compound  space group  theory  enthalpy of formation [eV atom⁻¹]
ZrSnPtS6  P3m1  r²SCAN+rVV10+SOC  -0.99
Ir2CoNiCu2Al6  I4mm  AM05  -0.61